## Nb2N (space group Pnnm), no spin
r2SCAN results
G: 130 GPa
Young modulus: 334 GPa

## ZrVF₆ (space group Fm3̄m)
r2SCAN results
G: 36 GPa
Young modulus: 94 GPa

## TbNi₂Al₅ (space group Immm)
r2SCAN results
G: 68 GPa
Young modulus: 169 GPa

## Rb₂PtTe₂ (space group Immm)
r²SCAN+rVV10 results
G: 11 GPa
Young modulus: 28 GPa

## ZnCr₂O₂Cl₄ (space group P2₁/c)
r²SCAN+rVV10 results
G: 16 GPa
Young modulus: 42 GPa

## SiP₂ (space group Pmc2₁)
r²SCAN+rVV10 results
G: 19 GPa
Young modulus: 46 GPa

## GdPdAl (space group P6̄2m)
r2SCAN results
G: 34.9 GPa
Young modulus: 94 GPa

## Ti5Nb7Sn4 (space group P2)
PBE results
G: 22 GPa
Young modulus: 63 GPa

## KIrS₂ (space group P6₃/mmc)
r²SCAN+rVV10 results
G: 44 GPa
Young modulus: 112 GPa

## LaAu₂ZnSi (space group I4mm)
r2SCAN results
G: 39.1 GPa
Young modulus: 104 GPa

## Y₂CoRu₃Si₄ (space group P4̄m2)
r2SCAN results
G: 89 GPa
Young modulus: 225 GPa

## Cs₂Na(BF₄)F₂ (space group Pc)
r2SCAN results
G: 14.2 GPa
Young modulus: 36 GPa

## Rb₂O (space group P3̄m1)
r²SCAN+rVV10 results
G: 5.1 GPa
Young modulus: 13.2 GPa

## KTl3(CO3)Cl2 (space group Pm)
r²SCAN+rVV10 results
G: 10 GPa
Young modulus: 27 GPa

## AcAl₂Ge₂ (space group P3̄m1)
r2SCAN results
G: 36 GPa
Young modulus: 92 GPa

## ScNbS₂ (space group R3̄m), spin-unpolarized
r2SCAN results
G: 56 GPa
Young modulus: 148 GPa